First-principles data

trigonal SrAs2O6(10-11) surface in P-31m; r2SCAN meta-GGA; surface energy 0.73 J/m²
CaFe2O4-type Ti2NaO4(100) surface; r2SCAN meta-GGA; surface energy 0.88 J/m²
orthorhombic AlGaZnO4(110) surface in Imma; r2SCAN meta-GGA (remark: may be polar); surface energy 2.04 J/m²
CdGaPS in R3m, (01-18) surface; r2SCAN meta-GGA; surface energy 0.64 J/m²
rhombohedral SnLa2Se(10-17) surface in R-3m; r²SCAN+rVV10; surface energy 0.88 J/m²
Ni4AlGe3 in R3, (11-20) surface, no spin; r2SCAN meta-GGA; surface energy 1.04 J/m²
monoclinic DyRb3O3(021) surface in C2/m; r²SCAN+rVV10; surface energy 0.41 J/m²
tetragonal indium(III) arsenate(001) surface in I41/a; r2SCAN meta-GGA; surface energy 0.65 J/m²
orthorhombic ZrHf2N4(100) surface in Pnma; r²SCAN+rVV10; surface energy 2.00 J/m²
hexagonal Au5Ba(10-10) surface in P6/mmm; r2SCAN meta-GGA; surface energy 0.76 J/m²
defect chalcopyrite CdGa2Te4 in I-4, (102) surface; r²SCAN+rVV10; surface energy 0.50 J/m²
tetragonal SnMgGd(110) surface in I4/mmm; r2SCAN meta-GGA; surface energy 0.98 J/m²